Calculated properties

Formula; Symmetry; Theory; Result
PtCrZr2; P4/mmm, tetragonal; r2SCAN; "nearest-neighbour bond length d(Zr–Cr) 2.82 Å; nearest-neighbour bond length d(Zr–Pt) 2.88 Å"
ReAgCl6; C2/m, monoclinic; r2SCAN+rVV10; "nearest-neighbour bond length d(Re–Cl) 2.29 Å; nearest-neighbour bond length d(Ag–Cl) 2.68 Å"
NaHg2TcO4; I-4m2; r2SCAN+rVV10; "nearest-neighbour bond length d(Tc–O) 1.71 Å; nearest-neighbour bond length d(Na–O) 2.19 Å; nearest-neighbour bond length d(Hg–O) 3.47 Å"
FrRbTe; Pnma; r2SCAN+rVV10; "nearest-neighbour bond length d(Rb–Te) 3.59 Å; nearest-neighbour bond length d(Fr–Te) 3.91 Å"
Ta5Al2Sn; Fmmm; r2SCAN; "nearest-neighbour Ta–Ta distance 2.52 Å; nearest-neighbour Al–Al distance 2.58 Å; nearest-neighbour bond length d(Ta–Al) 2.68 Å; nearest-neighbour bond length d(Ta–Sn) 2.84 Å"
BaLuSi4N7; P63mc; r2SCAN; "nearest-neighbour bond length d(Si–N) 1.71 Å; nearest-neighbour bond length d(Lu–N) 2.28 Å; nearest-neighbour bond length d(Ba–N) 2.98 Å"
CdCa5O6; C2/m, monoclinic; r2SCAN; "nearest-neighbour bond length d(Ca–O) 2.37 Å; nearest-neighbour bond length d(Cd–O) 2.41 Å"
OsYSrO6; P-31c, trigonal; r2SCAN; "nearest-neighbour bond length d(Os–O) 1.88 Å; nearest-neighbour bond length d(Y–O) 2.24 Å; nearest-neighbour bond length d(Sr–O) 2.53 Å"
CoSc2Ge3; Cm, monoclinic; r2SCAN; "nearest-neighbour bond length d(Co–Ge) 2.26 Å; nearest-neighbour bond length d(Sc–Ge) 2.75 Å"
Ni4Mn; I4/m, tetragonal; r2SCAN; "nearest-neighbour Ni–Ni distance 2.44 Å; nearest-neighbour bond length d(Mn–Ni) 2.50 Å"
SnY8Sb5; I-4, tetragonal; r2SCAN+rVV10; "nearest-neighbour bond length d(Y–Sn) 3.06 Å; nearest-neighbour bond length d(Y–Sb) 3.08 Å"
YCaSr2Te4; P2/m, monoclinic; r2SCAN+rVV10; "nearest-neighbour bond length d(Y–Te) 3.12 Å; nearest-neighbour bond length d(Ca–Te) 3.16 Å; nearest-neighbour bond length d(Sr–Te) 3.27 Å"
ZnPd12Y4; Im-3m, cubic; r2SCAN; "nearest-neighbour bond length d(Pd–Zn) 2.41 Å; nearest-neighbour Pd–Pd distance 2.75 Å; nearest-neighbour bond length d(Y–Pd) 2.96 Å"
NiFe5; Cmmm, orthorhombic; r2SCAN; "nearest-neighbour Fe–Fe distance 2.47 Å; nearest-neighbour bond length d(Fe–Ni) 2.47 Å"
skutterudite Ir2Sn3Se3; -; r2SCAN; "nearest-neighbour bond length d(Ir–Se) 2.52 Å; nearest-neighbour bond length d(Sn–Ir) 2.56 Å"
CuMnSb2; P-3m1, trigonal; r2SCAN; "nearest-neighbour bond length d(Mn–Cu) 2.73 Å; nearest-neighbour bond length d(Mn–Sb) 2.74 Å"
Cu3Se2O6Cl2; P-1, triclinic; r2SCAN+U; "nearest-neighbour bond length d(Se–O) 1.70 Å; nearest-neighbour bond length d(Cu–O) 1.92 Å; nearest-neighbour bond length d(Cu–Cl) 2.23 Å"
GaNaPo2; I4/mcm, tetragonal; r2SCAN+rVV10; "nearest-neighbour bond length d(Ga–Po) 2.75 Å; nearest-neighbour Na–Na distance 3.49 Å"
Al5RuHf; P4/mmm, tetragonal; r2SCAN; "nearest-neighbour bond length d(Ru–Al) 2.48 Å; nearest-neighbour Al–Al distance 2.70 Å; nearest-neighbour bond length d(Hf–Al) 2.90 Å"
Ti4GeC2; Cmcm; r2SCAN; "nearest-neighbour bond length d(Ti–C) 2.11 Å; nearest-neighbour bond length d(Ti–Ge) 2.55 Å"
MgCo2P2O8; P21/c, monoclinic; r2SCAN+U; "nearest-neighbour bond length d(P–O) 1.53 Å; nearest-neighbour bond length d(Co–O) 1.98 Å; nearest-neighbour bond length d(Mg–O) 2.02 Å"
Au2Pd2Ca5; Cmce, orthorhombic; r2SCAN; "nearest-neighbour Pd–Pd distance 2.73 Å; nearest-neighbour bond length d(Ca–Au) 3.04 Å; nearest-neighbour bond length d(Ca–Pd) 3.06 Å"
HfRaSe3; C2/m, monoclinic; r2SCAN+rVV10; "nearest-neighbour bond length d(Hf–Se) 2.66 Å; nearest-neighbour bond length d(Ra–Se) 3.41 Å"
SnNiGe; F-43m, cubic; r2SCAN; "nearest-neighbour bond length d(Ni–Ge) 2.58 Å; nearest-neighbour bond length d(Ni–Sn) 2.58 Å"
Nb4C2AsS; P-6m2, hexagonal; r2SCAN; "nearest-neighbour bond length d(Nb–C) 2.22 Å; nearest-neighbour bond length d(Nb–S) 2.62 Å; nearest-neighbour bond length d(Nb–As) 2.68 Å"
NaCuS2; Pnnm; r2SCAN; "nearest-neighbour bond length d(Cu–S) 2.21 Å; nearest-neighbour bond length d(Na–S) 2.85 Å"
BaLu2S4; Pnma; r2SCAN; "nearest-neighbour bond length d(Lu–S) 2.64 Å; nearest-neighbour bond length d(Ba–S) 3.17 Å"
C17H13NO; P-1, triclinic; r2SCAN+rVV10; "nearest-neighbour bond length d(H–N) 1.04 Å; nearest-neighbour bond length d(C–H) 1.08 Å; nearest-neighbour bond length d(C–O) 1.25 Å; nearest-neighbour bond length d(C–N) 1.36 Å; nearest-neighbour C–C distance 1.37 Å"
SbOBr; C2/m, monoclinic; r2SCAN+rVV10; "nearest-neighbour bond length d(Sb–O) 2.02 Å; nearest-neighbour bond length d(Sb–Br) 2.92 Å"
NpBe2TlCl8; R-3, rhombohedral; r2SCAN+U; "nearest-neighbour bond length d(Be–Cl) 1.93 Å; nearest-neighbour bond length d(Np–Cl) 2.77 Å; nearest-neighbour bond length d(Tl–Cl) 3.58 Å"
AuIrMg2; I4/mmm, tetragonal; r2SCAN; "nearest-neighbour bond length d(Mg–Au) 2.76 Å; nearest-neighbour bond length d(Mg–Ir) 2.76 Å"
Hg3AsSe4I; P63mc, hexagonal; r2SCAN+rVV10; "nearest-neighbour bond length d(As–Se) 2.42 Å; nearest-neighbour bond length d(Hg–Se) 2.59 Å; nearest-neighbour bond length d(Hg–I) 3.18 Å"